DFT results

thulium tantalate (P2/c) by DFT-HSE06 → ρ 9.61 g cm⁻³, energy relative to the most stable decomposition products -61 meV atom⁻¹
BiSc3N (Pm-3m) by DFT-PBE → ρ 6.49 g cm⁻³, energy relative to the most stable decomposition products 103 meV atom⁻¹, cohesive energy per atom 5.03 eV per atom, density of states at the Fermi energy 0.85 per eV per atom